{"formula": "Ge(001)-(2×1) with all other surface sites capped by H", "case": "reaction AsH3(g) → AsH2* + H* (dissociative adsorption; AsH2 goes to the Ge atom and H to the Sn atom) at the two atoms of one dimer (bare Ge and bare Sn), 2.56 nm² surface cell", "xc": "r²SCAN+rVV10", "As-Ge bond length of the newly formed bond in the product [Å]": 2.45, "H-Sn bond length of the newly formed bond in the product [Å]": 1.72}